An O atom (neighbours In at 2.00 Å (which has 5 O), In at 2.08 Å (6 O), In at 2.11 Å (5 O)) in In2O3 in the amorphous phase (pristine structure from quench run 7, 1 eV line broadening, absolute energy scale set by the measured peak of ZnO) was studied in r2SCAN with half a core hole (remark: such values missed their lab check; a learned potential made the glass), where its O K-edge absorption threshold (taken at a cross-section of 0.25 Mb) equals 531.39 eV, its centre of gravity of the oxygen K-edge X-ray absorption spectrum over 528–548 eV equals 538.66 eV, its O K-edge XANES peak energy (peak 1 of 3) equals 532.9 eV, its energy of the 2nd of 3 peaks in the O K-edge XANES equals 536.6 eV and its O K-edge XAS peak energy E_peak (3rd of 3) equals 541.3 eV. The 11 O atoms (those within 4 Å of the defect) at an O vacancy (charge 0; the missing O was bonded to 2 Ga and 1 Zn; nearest metals Ga at 1.4 Å, Zn at 1.8 Å, Ga at 2.0 Å, Zn at 3.1 Å and Zn at 3.2 Å) in amorphous GaZnO_x (Ga/Zn = 1/1) was studied in r2SCAN meta-GGA (remark: not checked against measurements; a learned potential made the glass), where its average initial-state O 1s BE shift vs. the same atoms in the defect-free cell equals 0.11 eV. Within DFT (PBEsol), the band of the O-H stretch of OH bonded to Zr (the 2nd highest in wavenumber of 3 such; one mode per cell) at the reacting site before the step Zr-O-H* + Hf(NMe2)4 → Zr-O-Hf(NMe2)3* + HNMe2 (earlier: ZrCl4 binds at O-H and loses Cl as HCl, then H2O replaces the grafted group's Cl with OH, releasing HCl (three times)) on low-cristobalite SiO2(101) (single-silanol coverage: 4.9 nm⁻²) (in-plane cell area of 1.6 nm²) (remark: such values missed their lab check in r2SCAN+rVV10) is found to have a vibrational frequency in the harmonic approximation of 3742 1/cm. Within r2SCAN+rVV10, a t-HfO2 (110) slab in vacuum (P42/nmc, 8 cation layers) (bare slab, lateral cell dimensions optimized, areas based on the original cut, indices in the 3.6 × 3.6 × 5.2 Å basis) (remark: not checked against measurements) is found to have an effective coordination number in cation layer 1, counted from the surface with the higher vacuum level of 4.8, an effective coordination number in cation layer 2, counted from the surface with the higher vacuum level of 6.3, an effective coordination number in cation layer 3, counted from the surface with the higher vacuum level of 7.0, an effective coordination number in cation layer 4, counted from the surface with the higher vacuum level of 7.0, an effective coordination number in cation layer 5, counted from the surface with the higher vacuum level of 7.0 and an effective coordination number in cation layer 6, counted from the surface with the higher vacuum level of 7.0. C on O's site next to Ga on Al's site in α-Al2O3 [R-3c] (charge +3, spin 1/2, about C1 symmetry, nucleus: Al with 5 O at 1.76 to 2.08 Å and 1 C at 2.16 Å, 2.16 Å from the atom with the most spin) was studied in r2SCAN on HSE06 geometries, where its aluminum-27 nuclear quadrupole coupling eQV_zz/h equals 5.69 MHz and its N↑ − N↓ in the atom's Voronoi cell equals 0.035 electrons. Within r2SCAN with semicore states, an In atom (bonded to 5 O at 2.05 to 2.29 Å) in amorphous In-Ga oxide (In:Ga = 1:2) (defect-free, quenched sample 8) (remark: such values missed their lab check, which had only other elements; a learned potential made the glass) is found to have a ¹¹⁵In NQCC (C_Q) of -93 MHz. Within DFT (PBEsol), the band of the antisymmetric N-H stretch of NH2 bonded to two Ru (one mode per cell) at the reacting site before the step NH2* → NH* + H* (earlier: NH2 is adsorbed alone) on Ru(0001) (clean) (in-plane cell area of 1.0 nm²) is found to have a mean length of the bonds involved in the stretch of 1.027 Å. Within HSE06 hybrid DFT, Hf0.5Zr0.5O2 in the monoclinic P21/c phase with cation-site fractions of 6.25% Gd and 3.12% Ge and a compensating O-site vacancy fraction of 1.56% (zero pressure, one Zr15Hf14Gd2GeO63 SQS) is found to have an ε_r^S (static, mean) of 18.3, an ε_min^S (static, smallest principal value) of 15.7, an intermediate principal static κ at fixed strain of 18.8 and a largest principal static relative permittivity ε^S of 20.4. Within r2SCAN on HSE06 geometries, the Al_Hf-Ta_Hf associate in ordered Hf0.5Zr0.5O2 [Pc] (polar orthorhombic phase, Hf and Zr in alternate (001) planes, charge -1, spin 1/2, about C1 symmetry, nucleus: Al with 6 O at 1.89 to 2.12 Å, part of the defect, 3.75 Å from the atom with the most spin) (remark: the isotropic part lacks core polarization) is found to have an a_iso(²⁷Al) of 0.43 MHz and a ²⁷Al anisotropic hyperfine constant b (A∥ = a + 2b) of 0.35 MHz. The F_O-Sc_Zr associate in monoclinic O2Zr [P21/c] (q = +1, S = 1/2, 3-fold coordinated O site with a mean Zr–O distance of 2.09 Å, approximate C1 symmetry) was studied in PBEsol on HSE06 geometries, where its summed spin population Σρ(F) equals 0.01 electrons, its summed spin population Σρ(O) equals 1.05 electrons, its summed spin population Σρ(Sc) equals -0.01 electrons and its summed spin population Σρ(Zr) equals -0.05 electrons. An H atom (neighbours Zn at 1.66 Å (which has 2 O), Zn at 1.69 Å (3 O); nearest O at 2.59 and 2.60 Å) at an O vacancy holding two H (charge 0; as two H on metals; the missing O was bonded to 4 Zn; nearest metals Zn at 1.7 Å, Zn at 2.0 Å, Zn at 2.1 Å, Zn at 2.6 Å and In at 3.1 Å) in amorphous InZnO_x (In/Zn = 1/5) was studied in LAK on r2SCAN geometries (remark: such values missed their lab check, which had only other elements; a learned potential made the glass), where its electric quadrupole coupling constant C_Q of the ²H nucleus equals 0.047 MHz and its electric-field-gradient (EFG) asymmetry η equals 0.64. Within DD-r2SCAN, a Tc_Ge center in argutite (GeO2) (total magnetization (μB): 1 for q = +2, 2 for q = +1) (remark: such values missed their lab check) is found to have a PL FWHM (0 K, electron capture, initial charge +2) of 0.57 eV.